methylated amorphous SiO2 (a model of SiOCH), with 2.8 Si-CH3 and 1.4 OH per nm², iodoethane adsorbed, 1.45 nm² cell, gas at 10 Pa / transition-state theory on r²SCAN+rVV10 (remark: not checked against measurements; one patch of a glass that a learned potential made; the slab may have a lower form) / log10 of the equilibrium site occupancy (fraction of sites) by the intact molecule at 250 °C, neglecting reactions -8.1
W(110), with half a layer of O in threefold hollows (2×1), butanethiol adsorbed, 1.13 nm² cell, gas at 10 Pa / transition-state theory on rev-vdW-DF2//r²SCAN+rVV10 (remark: not checked against measurements) / log10 of the equilibrium site occupancy (fraction of sites) by the intact molecule at 250 °C, neglecting reactions -2.5